Q: What does r²SCAN+rVV10 give for W(CO)6 on clean monoclinic HfO2(001) (molecularly adsorbed at 0.95 per nm²) (remark: the surface is metastable, as it has a lower form; a bond of the surface opens)?
A: The total Bader charge summed over the adsorbate atoms, net of nuclear charge is -0.14 e and the vacuum energy level shift on adsorption is 0.40 eV.

Task: estimate the rev-vdW-DF2 result for CH2 adsorbed on Rh(111) with a precoverage of 9.9 CO nm⁻² (1.01 nm² of surface per periodic cell).
Answer: q_Bader(ads) -0.09 e, change in work function due to adsorption -0.24 eV and highest harmonic wavenumber of the adsorbate 2982 cm^-1

Task: estimate the r²SCAN+rVV10 result for RuO4 on clean Pt(111) (molecularly adsorbed at 0.94 per nm²).
Answer: total Bader charge summed over the adsorbate atoms, net of nuclear charge -0.78 e and adsorbate-induced work function change 0.27 eV

Q: What does rev-vdW-DF2 give for CH3CH(CH2)CH3 on Al/Cu-terminated θ-CuAl2(101)?
A: The q_Bader(ads) is -0.68 e, the work-function difference between the surface with and without the adsorbate, one adsorbate per 1.41 nm² is -0.14 eV and the highest harmonic wavenumber of the adsorbate is 3000 cm^-1.

Q: What does rev-vdW-DF2 give for atomic Cl on IrSi(011), Si termination, axis convention b < a < c, precovered by 5.1 F per nm² (1.57 nm² of surface per periodic cell)?
A: The q_Bader(ads) is -0.32 e, the change in work function due to adsorption is -0.02 eV and the highest harmonic wavenumber of the adsorbate is 255 cm^-1.

Q: What does rev-vdW-DF2 give for SiH3SiH2SiH2 on the Ni/Si-terminated (111) surface of NiSi at an initial CO coverage of 8.6 nm⁻² (1.16 nm² of surface per periodic cell) (remark: the surface itself rearranges; the layer rearranges into a higher form than its reference, and a lower one may exist)?
A: The q_Bader(ads) is 0.22 e, the change in work function due to adsorption is -0.28 eV and the highest harmonic wavenumber of the adsorbate is 2181 cm^-1.

Task: estimate the rev-vdW-DF2 result for Co(CO)4 on the Co/Si-terminated (100) surface of CoSi at an initial CO coverage of 3.4 nm⁻² (1.17 nm² of surface per periodic cell) (remark: it may split as it lands).
Answer: q_Bader(ads) -1.01 e, change in work function due to adsorption 0.13 eV and highest harmonic wavenumber of the adsorbate 2057 cm^-1

Q: What does rev-vdW-DF2 give for cyclo[CH(SiCl2)CHCHCHCH] adsorbed on a Si/Ti-terminated C54-TiSi2(131) slab (axes a < b < c) (remark: some starts fell apart, so it may be short-lived)?
A: The q_Bader(ads) is -1.60 e, the work-function difference between the surface with and without the adsorbate, one adsorbate per 1.11 nm² is 0.12 eV and the highest harmonic wavenumber of the adsorbate is 3115 cm^-1.

Task: estimate the rev-vdW-DF2 result for Si3H8(ads) on Si-terminated t-WSi2(112) (Br precoverage = 6.4 nm⁻²) (1.24 nm² of surface per periodic cell) (remark: the surface itself rearranges; the layer has a lower arrangement that the search missed).
Answer: q_Bader(ads) 0.00 e, change in work function due to adsorption 0.01 eV and highest harmonic wavenumber of the adsorbate 2166 cm^-1

Task: estimate the rev-vdW-DF2 result for CH3C(CH2)NC(CH2)NC(CH2)CH3 on η2-CuAl(001) with mixed Al/Cu termination (cell axes ordered b < c < a).
Answer: q_Bader(ads) -1.81 e, work-function difference between the surface with and without the adsorbate, one adsorbate per 1.48 nm² -0.60 eV and highest harmonic wavenumber of the adsorbate 3171 cm^-1

Q: What does rev-vdW-DF2 give for CH2CH2OH adsorbed on Ir(111) precovered with 3.1 acac per nm² (1.61 nm² cell, acac: acetylacetonate) (remark: the layer rearranges into a lower form than its reference; the layer has a lower arrangement that the search missed; the search may have missed a lower arrangement of the layer)?
A: The q_Bader(ads) is -0.07 e, the change in work function due to adsorption is -0.14 eV and the highest harmonic wavenumber of the adsorbate is 3238 cm^-1.

Task: estimate the rev-vdW-DF2 result for SiH3 adsorbed on Si-terminated CoSi2(111) precovered with 4.0 (Cp) per nm² (1.49 nm² cell) (remark: the layer rearranges into a higher form than its reference, and a lower one may exist; the layer has a lower arrangement that the search missed).
Answer: q_Bader(ads) -0.05 e, change in work function due to adsorption 0.10 eV and highest harmonic wavenumber of the adsorbate 2101 cm^-1

Q: What does rev-vdW-DF2 give for Al(CH3)2Cl on Al-terminated RuAl(100) with 1.9 preadsorbed PF3 per nm² (1.07 nm² of surface per periodic cell) (remark: an adsorbed state may be short-lived)?
A: The q_Bader(ads) is -0.29 e, the change in work function due to adsorption is -0.10 eV and the highest harmonic wavenumber of the adsorbate is 3006 cm^-1.

Task: estimate the rev-vdW-DF2 result for CH3 on O-precovered Mo(110) (8.0 O/nm²) (1.12 nm² of surface per periodic cell).
Answer: q_Bader(ads) -0.38 e, change in work function due to adsorption -0.22 eV and highest harmonic wavenumber of the adsorbate 2974 cm^-1

Q: What does rev-vdW-DF2 give for Ni(CH2CHCH2)Cp adsorbed on Si-terminated NiSi2(111) precovered with 5.2 CH2CHCH2 per nm² (1.15 nm² of surface per periodic cell) (remark: the search may have missed a lower arrangement of the layer)?
A: The q_Bader(ads) is 0.00 e, the change in work function due to adsorption is -0.11 eV and the highest harmonic wavenumber of the adsorbate is 3156 cm^-1.

Q: What does rev-vdW-DF2 give for Ru(dmbd)(CO)3 adsorbed on Ru(0001) precovered with 7.5 CO per nm² (1.59 nm² cell, dmbd: 2,3-dimethylbutadiene)?
A: The q_Bader(ads) is -0.83 e, the change in work function due to adsorption is -0.91 eV and the highest harmonic wavenumber of the adsorbate is 3139 cm^-1.

Q: What does rev-vdW-DF2 give for CH3N(CH2)CH3 on Al-terminated NiAl(100)?
A: The q_Bader(ads) is -0.88 e, the work-function difference between the surface with and without the adsorbate, one adsorbate per 1.0 nm² is -0.84 eV and the highest harmonic wavenumber of the adsorbate is 3008 cm^-1.

Q: What does r²SCAN+rVV10 give for SiH2I2 on the bare In2O3(111) surface, bixbyite structure (molecularly adsorbed at 0.56 per nm²) (remark: at best metastable, as a reacted form is lower in r2SCAN+rVV10)?
A: The total Bader charge summed over the adsorbate atoms, net of nuclear charge is 0.26 e and the vacuum energy level shift on adsorption is 0.41 eV.

Task: estimate the r²SCAN+rVV10 result for NO/wz-ZnO(10-10) (clean) (molecularly adsorbed at 0.75 per nm²).
Answer: total Bader charge summed over the adsorbate atoms, net of nuclear charge -0.05 e, vacuum energy level shift on adsorption -0.15 eV and absolute Hirshfeld spin moment of the adsorbate 0.90 Bohr magnetons